First-principles data

Calculations on LuAl<sub>2</sub>GaN<sub>4</sub> in Pmm2, no. 25 with DFT-r2SCAN yield a hole mass (harmonic mean over directions) of 1.794 m_e. Calculations on Be<sub>2</sub>PN<sub>3</sub> in Cmc2<sub>1</sub>, no. 36 with DFT (LDA) yield a hole mass (harmonic mean over directions) of 0.967 m_e. With DFT-PBEsol, we obtain for Rb2AgCuTe2 in P-6m2 a hole mass (harmonic mean over directions) of 0.128 m_e, a shear modulus (Hill average) of 16.85 GPa, a Young's modulus (Hill average) of 42.43 GPa, an elastic constant C11 of 76.29 GPa and an elastic constant C12 of 34.35 GPa. With DFT-r2SCAN, we obtain for Rb2KIrCl6 in I4/m (remark: doubtful) a hole mass (harmonic mean over directions) of 5.455 m_e. Calculations on RbKAuBi in P2<sub>1</sub>/m, no. 11 with DFT-PBEsol (remark: doubtful) yield a hole mass (harmonic mean over directions) of 1.477 m_e. With DFT-r2SCAN, we obtain for LaYCN<sub>2</sub>O<sub>2</sub> in P3m1, no. 156 (remark: doubtful) a hole mass (harmonic mean over directions) of 2.174 m_e. With mTASK, we obtain for Pb3ZnS3Se in P3m1 a hole mass (harmonic mean over directions) of 0.803 m_e. With optB88-vdW, we obtain for In<sub>2</sub>Al<sub>4</sub>AsP<sub>3</sub>Sb<sub>2</sub> in C2, no. 5 (remark: doubtful) a hole mass (harmonic mean over directions) of 0.314 m_e. With TASK, we obtain for CsLuTeSe in R3m, no. 160 (remark: doubtful) a hole mass (harmonic mean over directions) of 0.506 m_e. With TASK, we obtain for Rb<sub>2</sub>PdClF<sub>2</sub>Br in Amm2, no. 38 (remark: doubtful) a hole mass (harmonic mean over directions) of 2.990 m_e. With DFT-PBEsol, we obtain for Pb<sub>3</sub>Sc<sub>4</sub>O<sub>9</sub> in R-3, no. 148 a hole mass (harmonic mean over directions) of 1.365 m_e, a shear modulus (Hill average) of 55.47 GPa, a Young's modulus (Hill average) of 146.2 GPa, an elastic constant C11 of 226.2 GPa and an elastic constant C12 of 108.3 GPa. With r2SCAN+D4, we obtain for MgBe2Se3 in Cc a hole mass (harmonic mean over directions) of 0.488 m_e.